First-principles data

Q: What does DFT (r2SCAN) give for tetragonal cesium gold oxide CsAuO2 (I-42d)?
A: The density ρ is 5.67 g cm⁻³, the ΔE vs. competing phases is 39 meV/atom and the cohesive energy (E_coh) is 3.31 eV/atom.